DFT results

| Crystal | Symmetry | System | Theory | Remark | b(⁹¹Zr) (axial hf coupling, A∥ = a + 2b) [MHz] |
|---|---|---|---|---|---|
| monoclinic ZrO2 | P21/c | Si on Zr's site next to Si on Zr's site, charge -1, spin 1/2, about C1 symmetry, nucleus: Zr with 7 O at 2.03 to 2.31 Å, 5.79 Å from the atom with the most spin | PBEsol on HSE06 geometries | hardly checked against measurements for such a metal; this charge is never the stable one; the orbital term is left out, and may be large; the isotropic part lacks core polarization | 0.78 |